DFT results

| Compound | Symmetry | Case | Theory | Remark | Formation energy per atom [eV/atom] |
|---|---|---|---|---|---|
| PdPtNi4B2 | Amm2 | - | PET-OMat-S (machine-learned potential) | - | -0.24 |
| hexagonal RuIr2Co9 | P-6m2 | - | hybrid DFT (HSE06) | doubtful: it includes the strain energy of another functional's geometry | 0.02 |
| Sr3Cu2O5 | Immm | - | DFT-PBEsol | - | -2.01 |
| tetragonal V2Fe4Ni3Pt3 | I4/mmm | - | DFT (r2SCAN) | doubtful: it includes the strain energy of another functional's geometry | -0.29 |
| orthorhombic SrPb4Se5 | Immm | - | DFT-PBEsol | - | -0.84 |
| tetragonal RhPdZnGa | P4mm | - | hybrid DFT (HSE06) | doubtful: it includes the strain energy of another functional's geometry | -0.80 |
| monoclinic Zr3PdNi3P4 | Pm | - | hybrid DFT (HSE06) | doubtful: it includes the strain energy of another functional's geometry | -1.13 |
| tetragonal Au3Ag2 | I4/mmm | - | r2SCAN+SOC | doubtful: it includes the strain energy of another functional's geometry | -0.06 |
| orthorhombic NiBiTe | Pmn21 | - | DFT (r2SCAN) | - | -0.16 |
| orthorhombic PdPt2Ni5 | Cmmm | - | MACE-MPA-0 (machine-learned potential) | - | -0.04 |
| orthorhombic iron tetraboride (FeB4) | Pnnm | - | TPSS | doubtful: it includes the strain energy of another functional's geometry | -0.17 |
| hexagonal AuInBi | P63mc | - | hybrid DFT (HSE06) | doubtful: it includes the strain energy of another functional's geometry | -0.07 |
| orthorhombic HfTiV2O8 | Cmmm | - | DFT-PBEsol | - | -2.81 |
| orthorhombic BaLaSiGe | Cmc21 | - | r2SCAN-L | doubtful: it includes the strain energy of another functional's geometry | -0.70 |
| PtSe4 | P21/c | sheet, 1 layer | HSE06+D3(BJ) | doubtful: it includes the strain energy of another functional's geometry | -0.05 |
| monoclinic Al3Ga3S6TeSe2 | Cm | - | DFT-PBEsol | - | -0.74 |
| orthorhombic Hf2TaWSi2 | Pmn21 | - | BLYP | doubtful: it includes the strain energy of another functional's geometry | -0.51 |
| monoclinic Sb2OSTe | C2/m | - | rev-vdW-DF2 | - | -0.63 |
| rhombohedral BiAlO3 | - | - | MACE-MPA-0 (machine-learned potential) | - | -2.23 |
| Co21NiPt2 | Immm | - | DFT (r2SCAN) | - | -0.03 |
| hexagonal MnNi5 | P-62m | - | optB88-vdW | doubtful: it includes the strain energy of another functional's geometry | -0.04 |
| cubic Rh4Ni3PtGe4 | P-43m | - | PET-OMat-S (machine-learned potential) | - | -0.34 |
| hexagonal Zr6FeAs2 | P-62m | - | vdW-DF-cx | - | -0.75 |
| NbWS3Se | P21/m | sheet, 1 layer | MS1 | doubtful: it includes the strain energy of another functional's geometry | -0.84 |
| trigonal MnIr3Al2 | P-3m1 | - | SCAN+rVV10 | doubtful: it includes the strain energy of another functional's geometry | -0.94 |
| monoclinic Na4Lu4Se5S3 | Cm | - | hybrid DFT (HSE06) | - | -1.92 |
| tetragonal Ca3Mg2Ag | P4/mmm | - | DFT (LDA) | doubtful: it includes the strain energy of another functional's geometry | -0.15 |
| triclinic Zn5Cd3Te8 | P1 | - | DFT-PBEsol | - | -0.26 |
| monoclinic Y2Pd2Cu3 | C2/m | - | DFT-PBEsol | - | -0.50 |
| triclinic Mg3CdHgSeTe4 | P1 | - | DFT-PBEsol | - | -0.65 |
| Ti3GaO | Cmcm | - | DFT (r2SCAN) | - | -1.47 |
| tetragonal ZrTa2NbN4 | P4mm | - | TM | doubtful: it includes the strain energy of another functional's geometry | -1.23 |